Computed values

BEEF-vdW gives MnSbTe(001) (space group P2_1/c, No. 14) (11.8 Å film) a computed energy gap of 0.00 eV.